- fourth transition state in the aqueous cleavage of the Ti-N bond of Ti(NH2)3-NHTi(NH2)3 (a cluster model of a nitrogen-rich nitride of Ti) by HO2⁻ (keeping its O-O bond), 3 further explicit waters, etchant at 1 mol/L, a path on which the metal first binds the new group; at this point: Ti-N breaks: B3LYP-D4/C-PCM r(Ti–N_leaving) 3.411 Å, imaginary frequency (absolute value) 61 1/cm